Computed values

1. SrCuScSe2S (Cmcm), S vacancy, in the growth that favours it most: r2SCAN with HSE06 band edges (remark: further charges may be stable) defect formation enthalpy with the Fermi energy at midgap 2.36 eV
2. La₂O₃ (P3̄m1, no. 164), diffusion of interstitial Na, hexagonal, q=+1: DFT-r2SCAN energy barrier for migration within the (0 0 1) plane 1.58 eV, activation barrier for 3D migration (upper bound) 2.82 eV
3. ScCrF₆ (Fm3̄m, no. 225), (100) face, F-terminated, with ScCrF₄ beneath, from the bulk band edges: DFT-HSE06 E_vac − E_CBM 4.69 eV
4. Co(VO)2(PO4)2 (P21/c), (001) surface, ending in O (out of O2P) over O, V, O, OP (out of O2P) and O, from the bulk band edges: r2SCAN+U ionization energy 8.83 eV
5. C (Fd-3m), interstitial Co, in the growth that favours it most: r2SCAN with HSE06 band edges defect formation energy of the +2 charge state for E_F at the valence band edge 13.43 eV, defect formation energy of the +1 charge state for E_F at the valence band edge 13.45 eV, defect formation energy of the 0 charge state for E_F at the valence band edge 15.62 eV, defect formation energy of the -1 charge state for E_F at the valence band edge 18.30 eV
6. wolframite-type MgWO₄ (P2/c, no. 13), V(Mg), in the growth regime where the defect forms most readily: r2SCAN with HSE06 band edges (remark: further charges may be stable) defect formation enthalpy with the Fermi energy at midgap 2.05 eV
7. SrCa₂O₃ (P3̄m1, no. 164), Oᵢ: r2SCAN with HSE06 band edges no. of unpaired electrons for defect charge +1 1, no. of unpaired electrons for defect charge 0 0.00, no. of unpaired electrons for defect charge -2 0.00
8. Ca5Al2Sb6 (Pbam), Sn on Sb's site, site 4h at 0.02 0.4 0.5: r2SCAN+rVV10 with HSE06 band edges no. of unpaired electrons for defect charge 0 1, no. of unpaired electrons for defect charge -1 0.00